{"formula": "CHOH adspecies on the Al termination of NiAl(100)", "xc": "rev-vdW-DF2", "closest C(ads)–Al(surf) contact [Å]": 2.00, "closest O(ads)–Al(surf) contact [Å]": 1.98, "carbon–hydrogen bond length in the adsorbate [Å]": 1.10, "carbon–oxygen bond length in the adsorbate [Å]": 1.55, "oxygen–hydrogen bond length in the adsorbate [Å]": 0.98}